Crystal & Symmetry & System & Functional & Remark & Principal ¹⁹F hyperfine value (smallest in size) [MHz] & Principal ¹⁹F hyperfine value (middle in size) [MHz] & Principal ¹⁹F hyperfine value (largest in size) [MHz] & Core-polarization part of the isotropic ¹⁹F hyperfine coupling [MHz] \\
\hline
θ-Al$_2$O$_3$ & - & F$_{\mathrm{O}}$–F$_{\mathrm{O}}$ pair, charge +1, spin 1/2, on the O site with 3 Al at a mean 1.83 Å and the O site with 3 Al at a mean 1.79 Å, about C1 symmetry, nucleus: F with 3 Al at 1.84 to 1.98 Å, part of the defect, 1.9 Å from the atom with the most spin & HSE & this charge is never the stable one; in a test radical the isotropic part was over 25% off the all-electron value & 1496 & 1501 & 1860 & -51.0 \\
C-type Y$_2$O$_3$ & - & F$_{\mathrm{O}}$–Zr$_{\mathrm{Y}}$ pair, charge +1, spin 1/2, on the Y site with 6 O at a mean 2.28 Å, about C1 symmetry, nucleus: F with 3 Y at 2.29 to 2.42 Å, part of the defect, 2.81 Å from the atom with the most spin & HSE & in a test radical the isotropic part was over 25% off the all-electron value & 128 & 128 & 166 & -5.17 \\
monoclinic HfO$_2$ & P2$_1$/c & Ca$_{\mathrm{Hf}}$–F$_{\mathrm{O}}$ pair, charge 0, spin 1/2, on the O site with 3 Hf at a mean 2.08 Å, about C1 symmetry, nucleus: F with 2 Hf at 2.09 to 2.22 Å and 1 Ca at 2.23 Å, part of the defect, 2.94 Å from the atom with the most spin & HSE & this charge is never the stable one; in a test radical the isotropic part was over 25% off the all-electron value & -2.72 & -2.93 & 6.32 & -0.72 \\